Computed values

crystal  space group  case  theory  remark  result
oxygen-deficient La-doped rutile TiO2 (2 Ti-site La and 1 O vacancy in 8 f.u.)  -  lowest-energy configuration found, (110) film epitaxially strained to SnO2, space group P1, ideal rutile axes with a ≤ b, single domain at 0 K and constant strain  LDA  the same calculation in r2SCAN+rVV10 missed its lab check; the rutile cell is probably only metastable; the rutile cell is partly reconstructed; functionals disagree on how polar it is; for one orientation of the dopants; undoped rutile TiO2 comes out much too soft  smallest principal component of the static permittivity tensor 15.3; second-largest principal static dielectric constant 23.1; maximum principal static relative permittivity 42.8
amorphous SiO2 with 4.1×10¹⁴ OH/cm²  -  tetrakis(dimethylamido)hafnium adsorbed on a full inhibitor layer of HCOOH (bound by HCOOH + OH* → CHO2* + H2O; 4.1 per nm²), less one molecule per cell,, surface cell area 1.45 nm²  r2SCAN+rVV10  one patch of a glass that a learned potential made; the slab has a lower form  shortest distance from the molecule's Hf to an inhibitor's O 2.47 Å; h(Hf) of the precursor above the uppermost heavy atom of the unperturbed layer 0.2 Å; net Bader charge of the adsorbed molecule 0.06 e
the gas-phase dissociative electron attachment e⁻ + Ga(NH2) → Ga + NH2⁻  -  -  ωB97M-V//ωB97X-D3(BJ)  not checked against measurements  thermochemical threshold E_th(0 K) 2.99 eV
polar orthorhombic HfO2 (space group Pca2₁)  -  -2% biaxially strained (101) film, homogeneous polarization reversal along the T-phase path  HSE06 on r2SCAN+rVV10 geometries  not checked against measurements  activation barrier for ferroelectric switching 72.9 meV per formula unit
the gas-phase dissociation IrCl2Br2⁻ → IrClBr2 + Cl⁻  -  -  ωB97M-V//ωB97X-D3(BJ)  not checked against measurements  D(0 K) 3.28 eV
w-indium mononitride  -  Ga-on-In substitution, with 1 × 10²⁰ cm⁻³ of charge-neutral defects  PBEsol (partly with r2SCAN force constants) + T-matrix and Boltzmann transport  the same calculation in r2SCAN missed its lab check; the host's gap nearly or wholly closes in this functional  mean defect-induced phonon scattering rate at 0.5 THz 0.0078 ns⁻¹; mean defect-induced phonon scattering rate at 1 THz 0.13 ns⁻¹; mean defect-induced phonon scattering rate at 1.5 THz 0.73 ns⁻¹; mean defect-induced phonon scattering rate at 2 THz 2.6 ns⁻¹; mean defect-induced phonon scattering rate at 3 THz 26 ns⁻¹; mean defect-induced phonon scattering rate at 4 THz 49 ns⁻¹
4H-SiC  P63mc  Li on C's site, 4H polytype, quasi-cubic (k) C site, charge +3, Li relaxed off the site, like an interstitial beside a vacancy, no free-carrier scattering, 1e20 defects/cm³  r2SCAN + T-matrix and Boltzmann transport  this method missed its lab check on dopants that give free carriers  mean phonon-defect scattering rate at 2 THz (mass perturbation only) 0.0023 ns⁻¹; mean phonon-defect scattering rate at 3 THz (mass perturbation only) 0.011 ns⁻¹; mean phonon-defect scattering rate at 4 THz (mass perturbation only) 0.036 ns⁻¹; mean phonon-defect scattering rate at 6 THz (mass perturbation only) 0.19 ns⁻¹; mean phonon-defect scattering rate at 8 THz (mass perturbation only) 0.71 ns⁻¹; mean phonon-defect scattering rate at 12 THz (mass perturbation only) 1.4 ns⁻¹
wurtzite AlN with In on 8.33% of the cation sites, with the dopants filling adjacent basal planes in turn  -  stress-free, Al44In4N48 cell, lowest unconstrained path found for polarization reversal in 48 formula units  LDA  not checked against measurements  activation barrier for ferroelectric switching 97.6 meV per formula unit
CoCp2 adsorbed on amorphous Si3N4 with 4.3 NH2 and 4.3 NH per nm²  -  intact molecule, surface coverage 0.86 nm^-2  ωB97M-V//r2SCAN+rVV10  not checked against measurements; one small patch, and a learned potential made the glass; the surface is metastable, as it has a lower form  adsorption energy, defined as E(adsorbate/surface) − E(surface) − E(free adsorbate) -0.80 eV
Cr single atom + 2 V_Se2 (adjacent columns) in free-standing 1H-MoSe2 monolayer  -  as adsorbed  r2SCAN+rVV10  -  q_Bader(Cr) 0.78 e; Hirshfeld magnetic moment of Cr 3.78 μ_B; net magnetic moment (spin) 4 μ_B; shortest Cr–Se interatomic distance 2.54 Å; shortest Cr–Mo interatomic distance 2.59 Å
amorphous In-Ga-Zn oxide (In:Ga:Zn = 1:1:2)  -  O atom (bonded to 1 Ga and 3 Zn; 2.82 Å from the defect) at an O vacancy holding one H (charge +1; as H on metal; the missing O was bonded to 2 Ga and 1 Zn; nearest metals Ga at 1.7 Å, Ga at 1.9 Å, Zn at 2.0 Å, In at 3.2 Å and Zn at 3.4 Å)  r2SCAN  such values missed their lab check; a learned potential made the glass  oxygen-17 quadrupolar coupling C_Q 2.50 MHz; asymmetry η_Q of the quadrupole coupling tensor 0.76
RhAl (rhodium aluminide)  Pm-3m  unsupported (111) film with a thickness of 3.01 nm, made, 35-atomic-layer slab, Al termination on both surfaces, 300 K, current ∥ [10-1]  PBEsol on rescaled r2SCAN geometries  not checked against measurements  ballistic conductance per width G/W at -0.2 eV relative to the Fermi level 15.3 G₀/nm; ballistic conductance per width G/W at -0.1 eV relative to the Fermi level 16.0 G₀/nm; ballistic conductance per width G/W at +0.1 eV relative to the Fermi level 14.8 G₀/nm; ballistic conductance per width G/W at +0.2 eV relative to the Fermi level 16.0 G₀/nm
bare (0001)-oriented slab of hexagonal La2O3  -  reacted MeOH (split into CH3O (on La) and H (on La and O)), adsorbate coverage of 0.83 per nm²  r2SCAN on r2SCAN+rVV10 geometries  other products may be lower  ΔVL on adsorption with respect to the adsorbate-free substrate -0.10 eV
wurtzite Al0.75Sc0.25N with Mg on 8.33% of the cation sites and Zr on 8.33% of the cation sites  -  stress-free, one quasi-random Al28Sc12Zr4Mg4N48 cell  LDA  the same calculation in r2SCAN+rVV10 missed its lab check  ε∞ (E ⊥ c) 5.55; electronic contribution-only relative permittivity ε_∞,33, 3 ∥ c 5.91
amorphous In-Ga-Zn-O (In:Ga:Zn = 5:1:6)  -  O atom (bonded to 2 In and 1 Ga; 3.01 Å from the defect) at an O vacancy holding two H (charge 0; as two H on metals; the missing O was bonded to 1 In, 1 Ga and 1 Zn; nearest metals Zn at 1.9 Å, Ga at 1.9 Å, In at 2.3 Å, Zn at 3.4 Å and Zn at 3.5 Å)  HSE06 on r2SCAN geometries  such values missed their lab check; a learned potential made the glass  oxygen-17 quadrupolar coupling C_Q -4.56 MHz
aqueous [TeCl(OH)3(H2O)2]  -  octahedral, singlet  ωB97M-V/SMD//B3LYP-D4 with 12 explicit outer waters  -  total intrinsic atomic orbital (IAO) charge on the outer waters 0.13 e
organosilicate glass (SiCOH) with one methyl group to three Si (modelled as Si30C10O55H30)  -  one NH3 molecule, at one cell's lowest site, centred 2.63 Å from the nearest atom of the undisturbed glass, closest contact H to O 2.51 Å  rev-vdW-DF2 on r2SCAN+rVV10 geometries  not checked against measurements; the glass is a bond-switching model  ΔE_sol (free gas → dissolved state, negative if exothermic) -0.41 eV
the reaction CH2CH* → CH2* + CH* on Si-terminated Mo3Si(110)  -  -  rev-vdW-DF2  not checked against measurements  ΔE_rxn (species adsorbed separately) 0.39 eV
hydroxylated monoclinic ZrO2(-111), with 4.5 bridging OH per nm², carrying the product of O-H* + MoO2Cl2 → O-MoO2Cl* + HCl  -  reaction MoO2Cl* + H2 → MoHOCl(OH)*, surface cell area 1.33 nm²  r2SCAN+rVV10  the precursor's own reaction is doubtful  Bader charge of the reacting Mo atom at the transition state 2.61 e; Bader charge of the reacting O atom at the transition state -1.10 e
clean molybdenum (110) surface  -  full inhibitor layer of aniline (bound by aniline → C6H6N* + ½ H2), 1.54 nm² periodic slab, molecular surface concentration 2.6 nm⁻²  r2SCAN+rVV10  -  mean nitrogen-molybdenum bond length to the surface 2.29 Å; mean carbon-molybdenum bond length to the surface 2.43 Å; mean q_B of the largest adsorbed fragment of each molecule -1.66 e; change in cell dipole moment relative to the uninhibited surface, positive with the positive end outward 1.37 e Å
reaction [TaO(OH)3(H2O)2] + NH2OH ⇌ [Ta(NH2O)(OH)4(H2O)] + H2O in aqueous solution  -  ligand, in any protonation state: hydroxylamine  ωB97M-V/C-PCM//B3LYP-D4 with no outer waters  not checked against measurements, and ωB97M-V/SMD's mean absolute error on binding constants is 8.1 log units  decadic logarithm of K_eq at 25 °C 7.7
otherwise adsorbate-free Si(001)-(2×1)  -  reaction AlCl2* → AlCl* + Cl* (decomposition of an adsorbed fragment; the group's Cl moves to a surface Si atom that is two bonds from its site, and its Al atom bonds to a surface Si atom that is three or more bonds from its site) at the two atoms of one dimer (Si-AlCl2 and Si-Cl), 2.36 nm² supercell  transition-state theory on r2SCAN+rVV10  this method missed its lab check on barriers; the saddle may be that of another motion; the surface rearranged as it relaxed  log₁₀ of the first-order rate constant for crossing the barrier from an intermediate, in s⁻¹, at 400 °C 10.3; log₁₀ of the first-order rate constant for crossing the barrier from an intermediate, in s⁻¹, at 600 °C 10.9; log₁₀ of the first-order rate constant for crossing the barrier from an intermediate, in s⁻¹, at 800 °C 11.3; log₁₀ of the first-order rate constant for crossing the barrier from an intermediate, in s⁻¹, at 1000 °C 11.6
InGaZnO4 in the amorphous phase  -  Ga atom (bonded to 5 O; 2.54 Å from the defect) at interstitial H (charge +1; as a hydroxyl; nearest metals Zn at 2.5 Å, Ga at 2.5 Å, In at 2.6 Å, Zn at 2.6 Å and In at 2.9 Å)  r2SCAN  not checked against measurements; a learned potential made the glass; includes a lasting rearrangement of the glass; without the cell's charged background, about 0.2 eV higher per unit of positive charge; with the core hole its sign may differ  initial-state gallium 1s core-electron binding energy minus its mean value in the film without defects 0.15 eV; Ga 1s binding energy shift without final-state effects, relative to the same atom in the absence of the defect 0.24 eV
interstitial H near the interface of amorphous ZrO2 on amorphous SiO2  -  0.8 Å into the amorphous SiO2 from interface 1, bonded to 1 O at charge +1, bonded to 1 Zr at charge -1  r2SCAN  one site in one model; a metastable level in HSE06; the H stays a proton, with its electrons on the stack's own atoms; not converged with the cell's size; its depth differs with its charge; the same calculation in HSE06 missed its lab check  (+1/0) charge transition level above the a-ZrO2 VBM 3.73 eV